When Ca3Ga3TaSi2O14 (P321) is calculated with r²SCAN (remark: signs depend on the cell's orientation), the second-order NLO tensor element d<sub>11</sub> is -0.89 pm/V.